Calculated properties

We ran r2SCAN on a Zn atom (bonded to 4 O; 3.81 Å from the defect) (the lower in coupling of 2 such) at an O vacancy (charge 0; the missing O was bonded to 2 Ga and 1 Zn; nearest metals Ga at 1.4 Å, Ga at 1.7 Å, Zn at 2.1 Å, Ga at 3.5 Å and Ga at 3.8 Å) in amorphous Ga-Zn oxide (Ga:Zn = 2:1) (remark: such values missed their lab check; a learned potential made the glass; the sign means little, as η is near 1) and found that its quadrupole coupling C_Q of ⁶⁷Zn is -21.6 MHz and its field-gradient asymmetry η is 0.94.
When a Zn atom (bonded to 4 O; to 5 O without the defect; 3.65 Å from the defect) at an O vacancy holding two H (charge 0; as two H on metals; the missing O was bonded to 1 Ga and 3 Zn; nearest metals Ga at 1.8 Å, Zn at 2.0 Å, Zn at 2.7 Å, Zn at 2.8 Å and Zn at 3.1 Å) in amorphous Ga-Zn-O with Ga:Zn = 1:5 is calculated with r2SCAN (remark: such values missed their lab check; a learned potential made the glass), the quadrupole coupling C_Q of ⁶⁷Zn is 12.8 MHz and the field-gradient asymmetry η is 0.89.
We ran LAK on r2SCAN geometries on a Zn atom (bonded to 5 O at 2.03 to 2.15 Å) in amorphous In-Ga-Zn-O (In:Ga:Zn = 4:1:1) (no defects, quench #7) (remark: such values missed their lab check; a learned potential made the glass) and found that its quadrupole coupling C_Q of ⁶⁷Zn is -18.7 MHz.
When a Zn atom (bonded to 5 O; to 4 O without the defect; 2.74 Å from the defect) at interstitial H (charge -1; as H on metal; nearest metals Zn at 1.8 Å, Ga at 1.8 Å, Zn at 2.2 Å, Zn at 2.5 Å and Zn at 2.7 Å) in amorphous In-Ga-Zn-O (In:Ga:Zn = 1:1:4) is calculated with HSE06 on r2SCAN geometries (remark: such values missed their lab check; a learned potential made the glass; usually not the lowest form at this charge), the quadrupole coupling C_Q of ⁶⁷Zn is -19.8 MHz.